At the transition-state theory on r2SCAN+rVV10 level, bis(cyclopentadienyl)ruthenium adsorbed on bare a-HfO2 (1.19 nm² cell, gas at 10 Pa) (remark: one patch of a glass that a learned potential made) shows a log10 of the equilibrium fractional coverage by the intact molecule at 250 °C, ignoring reactions of -2.0.
At the transition-state theory on rev-vdW-DF2//r2SCAN+rVV10 level, tetrakis(dimethylamido)hafnium adsorbed on a full inhibitor layer of (3-aminopropyl)triethoxysilane (bound by APTES → SiC7H18NO2* + C2H5O*; 1.3 per nm²), less one molecule per cell, on clean W(110) (1.48 nm² cell, gas at 10 Pa) (remark: not checked against measurements; the inhibitors move aside, over an unknown barrier; with estimated vibrations) shows a log10 of the equilibrium fractional coverage by the intact molecule at 250 °C, ignoring reactions of -0.1.
At the transition-state theory on optB88-vdW//r2SCAN+rVV10 level, RuO4 adsorbed on a full inhibitor layer of 1-hexyne (bound by BuCCH → C6H9* + ½ H2; 5.6 per nm²), less one molecule per cell, on bare TiN(100) slab (1.78 nm² cell, gas at 10 Pa) (remark: not checked against measurements; its electronic state is in doubt; the adsorbed precursor is ionized, so this holds only at about one per cell; with estimated vibrations) shows a log10 of the equilibrium fractional coverage by the intact molecule at 250 °C, ignoring reactions of -2.2.
At the transition-state theory on rev-vdW-DF2//r2SCAN+rVV10 level, HfCl4 adsorbed on a full inhibitor layer of benzenethiol (bound by PhSH → C6H5S* + ½ H2; 1.9 per nm²), less one molecule per cell, on clean Ru(0001) (1.57 nm² cell, gas at 10 Pa) (remark: not checked against measurements; with estimated vibrations) shows a log10 of the equilibrium fractional coverage by the intact molecule at 250 °C, ignoring reactions of 0.0.
According to transition-state theory on ωB97M-V//r2SCAN+rVV10, Si(NCO)4 adsorbed on a full inhibitor layer of (dimethylamino)trimethylsilane (bound by SiMe3(NMe2) + H* → SiC3H9* + C2H7N; 0.7 per nm²) on methylated amorphous SiO2 with 2.8 × 10¹⁴ Si-CH3/cm² and 1.4 × 10¹⁴ OH/cm² (SiOCH model) (1.45 nm² cell, gas at 10 Pa) (remark: not checked against measurements; one patch of a glass that a learned potential made; the slab may have a lower form; with estimated vibrations) has a log10 of the equilibrium fractional coverage by the intact molecule at 250 °C, ignoring reactions of -6.8.
At the transition-state theory on r2SCAN+rVV10 level, tris(acetylacetonato)rhodium adsorbed on bare Cu(111) (1.48 nm² cell, gas at 10 Pa) (remark: a lower, reacted state exists) shows a log10 of the equilibrium fractional coverage by the intact molecule at 250 °C, ignoring reactions of -6.5.